compound & space group & functional & remark & Hf$_2$BO–Hf$_2$NO mixing energy (R$\bar{3}$m endmembers as reference) [meV per atom] \\
\hline
monoclinic Hf$_4$BNO$_2$ & P2/m & AM05 & doubtful: it includes the strain energy of another functional's geometry & -48.68 \\